Computed values

| formula | space group | case | functional | remark | result |
|---|---|---|---|---|---|
| orthorhombic BaPbSi<sub>2</sub>O<sub>6</sub> | Cmcm, orthorhombic | p-type carriers | HSE06 + SOC | - | S at carrier concentration 1e+18 cm⁻³ and T = 300 K 729 μV K⁻¹; S at carrier concentration 1e+19 cm⁻³ and T = 300 K 531 μV K⁻¹; S at carrier concentration 1e+20 cm⁻³ and T = 300 K 333 μV K⁻¹; S at carrier concentration 1e+21 cm⁻³ and T = 300 K 145 μV K⁻¹ |
| monoclinic Ba<sub>3</sub>Si<sub>2</sub>P<sub>4</sub> | C2/c, monoclinic | conduction-band electrons | HSE06 + SOC | - | S at carrier concentration 1e+18 cm⁻³ and T = 300 K -425 μV K⁻¹; S at carrier concentration 1e+19 cm⁻³ and T = 300 K -233 μV K⁻¹; S at carrier concentration 1e+20 cm⁻³ and T = 300 K -84 μV K⁻¹; S at carrier concentration 1e+21 cm⁻³ and T = 300 K -36 μV K⁻¹ |
| rhombohedral Ba<sub>6</sub>AsP<sub>3</sub> | R3, rhombohedral | conduction-band electrons | HSE06 + SOC | - | S at carrier concentration 1e+18 cm⁻³ and T = 300 K -333 μV K⁻¹; S at carrier concentration 1e+19 cm⁻³ and T = 300 K -152 μV K⁻¹; S at carrier concentration 1e+20 cm⁻³ and T = 300 K -42 μV K⁻¹ |
| orthorhombic Mg<sub>2</sub>ZnSeS<sub>2</sub> | Cmc2<sub>1</sub>, orthorhombic | conduction-band electrons | r2SCAN + SOC | - | S at carrier concentration 1e+18 cm⁻³ and T = 300 K -309 μV K⁻¹; S at carrier concentration 1e+19 cm⁻³ and T = 300 K -132 μV K⁻¹; S at carrier concentration 1e+20 cm⁻³ and T = 300 K -35 μV K⁻¹ |
| Ti2Ru3As2 | R3m | electrons | r2SCAN + SOC | The undoped crystal's own electrons and holes change the coefficient by 10 μV/K or more up to 10¹⁹ per cm³ at 600 K and up to 10²⁰ at 900 K, and the second set's often at heavier doping and lower temperature too. Those values, of which some even have their sign reversed, hang on the gap, and on giving electrons and holes the same relaxation time. r2SCAN usually makes a gap too narrow. HSE06 gives these bands a gap of 0.86 eV | S at carrier concentration 1e+18 cm⁻³ and T = 300 K -611 μV K⁻¹; S at carrier concentration 1e+19 cm⁻³ and T = 300 K -414 μV K⁻¹; S at carrier concentration 1e+20 cm⁻³ and T = 300 K -230 μV K⁻¹; S at carrier concentration 1e+21 cm⁻³ and T = 300 K -90 μV K⁻¹ |
| Ag2CdSiS4 | Pmn21 | holes | r2SCAN + SOC | - | S at carrier concentration 1e+18 cm⁻³ and T = 300 K 517 μV K⁻¹; S at carrier concentration 1e+19 cm⁻³ and T = 300 K 322 μV K⁻¹; S at carrier concentration 1e+20 cm⁻³ and T = 300 K 146 μV K⁻¹; S at carrier concentration 1e+21 cm⁻³ and T = 300 K 55 μV K⁻¹ |
| rhombohedral RhF<sub>3</sub> | R-3c, rhombohedral | conduction-band electrons | HSE06 + SOC | - | S at carrier concentration 1e+18 cm⁻³ and T = 300 K -737 μV K⁻¹; S at carrier concentration 1e+19 cm⁻³ and T = 300 K -539 μV K⁻¹; S at carrier concentration 1e+20 cm⁻³ and T = 300 K -342 μV K⁻¹; S at carrier concentration 1e+21 cm⁻³ and T = 300 K -162 μV K⁻¹ |
| orthorhombic Ba<sub>2</sub>ScGaO<sub>5</sub> | Imma, orthorhombic | conduction-band electrons | HSE06 + SOC | - | S at carrier concentration 1e+18 cm⁻³ and T = 300 K -425 μV K⁻¹; S at carrier concentration 1e+19 cm⁻³ and T = 300 K -233 μV K⁻¹; S at carrier concentration 1e+20 cm⁻³ and T = 300 K -81 μV K⁻¹; S at carrier concentration 1e+21 cm⁻³ and T = 300 K -20 μV K⁻¹ |
| rhombohedral KSb(PO<sub>4</sub>)<sub>2</sub> | R-3, rhombohedral | p-type carriers | HSE06 + SOC | - | S at carrier concentration 1e+18 cm⁻³ and T = 300 K 721 μV K⁻¹; S at carrier concentration 1e+19 cm⁻³ and T = 300 K 523 μV K⁻¹; S at carrier concentration 1e+20 cm⁻³ and T = 300 K 328 μV K⁻¹; S at carrier concentration 1e+21 cm⁻³ and T = 300 K 153 μV K⁻¹ |
| Ru2VGa | Fm-3m | holes | r2SCAN + SOC | The undoped crystal's own electrons and holes change the coefficient by 10 μV/K or more up to 10²¹ per cm³ at 300 K, up to 10²¹ at 600 K and up to 10²¹ at 900 K, and the second set's often at heavier doping and lower temperature too. Those values hang on the overlap, and on giving electrons and holes the same relaxation time. HSE06 gives these bands no gap | S at carrier concentration 1e+18 cm⁻³ and T = 300 K 1 μV K⁻¹; S at carrier concentration 1e+19 cm⁻³ and T = 300 K 1 μV K⁻¹; S at carrier concentration 1e+20 cm⁻³ and T = 300 K 1 μV K⁻¹; S at carrier concentration 1e+21 cm⁻³ and T = 300 K 5 μV K⁻¹ |
| orthorhombic Ta<sub>2</sub>O<sub>5</sub> | Pbam, orthorhombic | p-type carriers | r2SCAN + SOC | The holes are so heavy that they may hop rather than move in bands, which the calculation assumes | S at carrier concentration 1e+18 cm⁻³ and T = 300 K 722 μV K⁻¹; S at carrier concentration 1e+19 cm⁻³ and T = 300 K 524 μV K⁻¹; S at carrier concentration 1e+20 cm⁻³ and T = 300 K 328 μV K⁻¹; S at carrier concentration 1e+21 cm⁻³ and T = 300 K 145 μV K⁻¹ |
| Tc2P3 | C2/m | holes | HSE06 + SOC | - | S at carrier concentration 1e+18 cm⁻³ and T = 300 K 2 μV K⁻¹; S at carrier concentration 1e+19 cm⁻³ and T = 300 K 2 μV K⁻¹; S at carrier concentration 1e+20 cm⁻³ and T = 300 K 2 μV K⁻¹; S at carrier concentration 1e+21 cm⁻³ and T = 300 K 1 μV K⁻¹ |